Formula	Space group	Case	Method	Transition-state energy for splitting H2 by a learned potential, which relaxed the structures [eV]	Adsorption energy of whole H2 by a learned potential, which relaxed the structures [eV]	Energy of H2's fragments side by side by a learned potential, which relaxed the structures [eV]
In2Hf2Nb2N3	R-3m	(0001) surface	PET-MAD	0.81	-0.08	0.31
NbNiGe	Pnma	(210) surface	PET-MAD	-0.20	-0.39	-0.85
GeVZr(001) surface	I4/mmm	-	PET-MAD	0.47	-0.15	-0.22